Computed values

## Ca2CN2BrI (Cm)
PET-MAD-S 1.6 (machine-learned potential) results
remark: without LO-TO splitting
top zone-centre optical mode: 1990 1/cm

## Li6NO5I (F-43m)
GGA-PBEsol results
remark: without LO-TO splitting
top zone-centre optical mode: 906 1/cm

## TiSn2Te6 (C2/m)
rVV10 results
remark: without LO-TO splitting
top zone-centre optical mode: 209 1/cm

## NiPtFe (I4mm), +0.8% biaxial strain in the (110) plane
PET-OMat-S (machine-learned potential) results
remark: without LO-TO splitting
top zone-centre optical mode: 257 1/cm

## AlGa3P3Sb (R3m), on the lattice of Ga3AlP3As
PET-OMat-S (machine-learned potential) results
remark: without LO-TO splitting
top zone-centre optical mode: 461 1/cm

## Ga6Se5S (P3m1), +2.4% uniaxial strain along [1-100]
PET-OMAD-S+D3(BJ) (machine-learned potential) results
remark: without LO-TO splitting
top zone-centre optical mode: 322 1/cm

## AlGaN2 (P4/nmm), at 2 GPa
GGA-PBEsol results
remark: without LO-TO splitting
top zone-centre optical mode: 720 1/cm

## ZnCd3S3Te (P3m1), -1.5% biaxial strain in the (0001) plane
PET-OMat-S (machine-learned potential) results
remark: without LO-TO splitting
top zone-centre optical mode: 306 1/cm

## MgSn2ZnSe4 (P-42m)
GGA-PBEsol results
remark: without LO-TO splitting
top zone-centre optical mode: 246 1/cm

## Pt2ZnSi2 (C2/m)
PET-OMAD-S (machine-learned potential) results
remark: without LO-TO splitting
top zone-centre optical mode: 442 1/cm

## TiP2O6F2 (P-3m1), -0.75% biaxial strain in the (0001) plane
HSE06+D3 results
remark: without LO-TO splitting
top zone-centre optical mode: 1201 1/cm

## GeSi11C2 (R3m)
GGA-PBEsol results
remark: without LO-TO splitting
top zone-centre optical mode: 723 1/cm